Computed values

formula; system; method; remark; core-level W 4f7/2 binding energy (from the Fermi level, calibrated to one measured line) [eV]; core-level W 4f7/2 binding-energy shift (relative to the substrate's own line) [eV]; initial-state part of the W 4f7/2 shift (relative to the substrate's own line) [eV]; final-state (screening) part of the W 4f7/2 shift (relative to the substrate's own line) [eV]
W(110) with half a monolayer of O adsorbed at three-fold hollows in a (2×1) pattern; "surface W atom (bonded to 2 O and 10 W, and to C of the adsorbate; 1.2 Å below the adsorbate-free surface's top heavy atom) beside reacted Mo(CO)6 (split into C5MoO5 (on O) and CO (on W)), surface concentration Γ = 0.88 nm⁻²"; r2SCAN ΔSCF on r2SCAN+rVV10 geometries; "its lab check passed, but had no case like this; other products may be lower"; 31.70; 0.31; 0.42; -0.11